DFT results

TPSS predicts that Ca₂NCl (space group R-3m) (+3% shear strain between [1-100] and [11-20]) has an energy relative to the unstrained structure of 2.562 meV atom⁻¹ and a shear stress τ of 1.404 GPa.